HSE06 run on Pt3CuAl6 (space group P3m1), (11-20) surface, 8.4 Å film finished: work function Φ = 4.7 eV
r2SCAN run on (110)-oriented Sn2In2Ag3 surface (space group C2/m), thickness t = 9.0 Å finished: work function Φ = 4.3 eV
HSE06+D3(BJ) run on Nb2Se3 (space group P3m1), 2D sheet, 2 monolayers (remark: doubtful) finished: work function Φ = 5.3 eV
LDA run on AlGeP (space group P3m1), (11-20) surface, 5.9 Å film finished: work function Φ = 5.1 eV
HSE06 run on (10-10)-oriented Ni5Mo surface (space group P-62m), thickness t = 11.3 Å finished: work function Φ = 4.8 eV
r2SCAN run on (100)-oriented Ga3IrCa surface (space group I4mm), thickness t = 8.4 Å finished: work function Φ = 3.6 eV
PBEsol run on BaPt4In6 (space group I-42m), (001) surface, 5.0 Å film finished: work function Φ = 4.1 eV
PBEsol+SOC run on (100)-oriented UAsTe surface (space group P4/nmm), thickness t = 10.2 Å finished: work function Φ = 4.3 eV
HSE06 run on (110)-oriented GaNi8Pt2 surface (space group C2/m), thickness t = 3.5 Å finished: work function Φ = 4.5 eV
HISS run on (001)-oriented In2Ba4O surface (space group I4_1/amd), thickness t = 22.8 Å finished: work function Φ = 2.5 eV
LDA+SOC run on (10-10)-oriented Co4MoNb surface (space group P-3m1), thickness t = 4.0 Å (remark: doubtful) finished: work function Φ = 4.5 eV
r2SCAN run on (10-10)-oriented Ni2SrGe surface (space group R-3m), thickness t = 9.4 Å finished: work function Φ = 3.5 eV
r2SCAN+SOC run on (110)-oriented Au2Sc3Mg surface (space group P4/mmm), thickness t = 9.7 Å finished: work function Φ = 3.8 eV
v2-sregTM run on (11-20)-oriented V2Ti2CN3 surface (space group R-3m), thickness t = 7.4 Å finished: work function Φ = 3.7 eV
PBEsol run on Rh5Ta4, (100)-oriented film, ~8 Å thick ({110} of the parent cubic lattice), outermost Rh replaced by Ru finished: work function Φ = 4.0 eV
PBEsol run on (001)-oriented InAu3Pd surface (space group Cmcm), thickness t = 7.9 Å finished: work function Φ = 4.9 eV
HSE03 run on Nb2CuSi2 (space group Immm), (100) surface, 12.8 Å film finished: work function Φ = 4.3 eV
r2SCAN+rVV10 run on YRhPO (space group P4/nmm), (100) surface, 7.8 Å film finished: work function Φ = 4.1 eV
vdW-DF-cx run on Nb2HfSi2, (100)-oriented film, about 10 Å thick, orientation given in the ordered crystal's axes, with tantalum in place of the outermost niobium finished: work function Φ = 4.0 eV
PBEsol run on CaIrO4 (space group P21/c), (010) surface, 7.7 Å film (remark: doubtful) finished: work function Φ = 5.2 eV
rev-vdW-DF2 run on (11-20)-oriented SnPtSc surface (space group P6_3mc), thickness t = 9.0 Å finished: work function Φ = 4.5 eV
r2SCAN run on (110)-oriented AgAuZr4 surface (space group P4/mmm), thickness t = 6.9 Å finished: work function Φ = 3.7 eV
PBEsol run on (001)-oriented FeTeO3F surface (space group P2_1/c), thickness t = 12.3 Å (remark: not the ground state) finished: work function Φ = 5.0 eV
PBEsol run on (110)-oriented RhZrSc4 surface (space group C2/m), thickness t = 6.3 Å finished: work function Φ = 3.0 eV
r2SCAN run on Al2GaCa, (001)-oriented film, about 11 Å thick, orientation given in the ordered crystal's axes, with tin in place of the outermost aluminum finished: work function Φ = 4.2 eV
N12 run on (11-20)-oriented CuLuSi surface (space group P6_3/mmc), thickness t = 6.1 Å finished: work function Φ = 4.0 eV
MS-PBEl run on Fe3Sn, (10-10) film, about 9 Å thick, with Pb for the outermost Sn finished: work function Φ = 4.2 eV
BLYP run on (11-20)-oriented Pd2BaGe surface (space group P6_3/mmc), thickness t = 4.4 Å (remark: doubtful) finished: work function Φ = 2.7 eV
HLE16 run on TaOI2, neutral I-site vacancy (site 1 of 2) in a sheet, 32-atom supercell (remark: doubtful) finished: work function Φ = 5.4 eV
PBEsol run on Ca2Rh2Sb (space group C2/c), (100) surface, 19.2 Å film finished: work function Φ = 3.4 eV
PBEsol run on (11-20)-oriented ZnNiPdBa surface (space group R3m), thickness t = 6.5 Å finished: work function Φ = 3.3 eV
r2SCAN run on LaRhPdGa2 (space group P4/nmm), (100) surface, 8.7 Å film finished: work function Φ = 3.8 eV